Simulation summary

## gas-phase reaction HfCl(OH)3 → Hf(OH)3 + Cl
PBE0-D3(BJ) results
Hf-Cl distance to the leaving ligand in the reactant: 2.361 Å
total Wiberg-Mayer bond order to the leaving ligand: 0.91
relaxed force constant of the bond that breaks: 220 N/m
Bader charge on the leaving ligand in the reactant: -0.69 e
electronic dissociation energy to unrelaxed fragments: 535 kJ/mol

## c-boron phosphide, relaxation time approximation (RTA), T = 300 K
PBEsol (partly with r²SCAN force constants) + Boltzmann transport (3- and 4-phonon and isotope scattering) results
phonon mean free path (below which 10% of the heat is carried): 81 nm
phonon mean free path (below which 50% of the heat is carried): 640 nm
phonon mean free path (below which 90% of the heat is carried): 6000 nm

## HCl/Ge(100) at a coverage of 4.7 HCl per nm², starting from the clean p(2×2) buckled-dimer surface, 1.28 nm² slab cell
r²SCAN+rVV10 results
remark: a rebuilt layer, which a real surface needn't reach; this method missed its lab check on level shifts
highest occupied level of the slab (relative to vacuum): -6.05 eV
lowest unoccupied level of the slab (relative to vacuum): -4.59 eV

## a-TiO2 slab with 4.1 surface OH per nm², (1,3-cyclohexadiene)(p-cymene)ruthenium adsorbed, in-plane cell area 1.46 nm²
r²SCAN+rVV10 results
remark: one patch of a glass that a learned potential made
change in the cell's dipole moment on adsorption (positive if its positive end points outward): 0.29 e Å
zero-point correction to the adsorption energy: 0.04 eV
harmonic entropy of adsorption (250 °C, 1 bar): -205 J/(mol K)